Computed values

The (1 1 0) surface plane of Ca4LiNaO2Sb2 (I4/mmm) was studied in r2SCAN+rVV10 (remark: may be polar), where its γ_surf equals 1.1 J/m2.
Within r²SCAN, the (1 0 0) surface plane of Hf3K2O8 (P2_1/m) is found to have a γ_surf of 0.2 J/m2.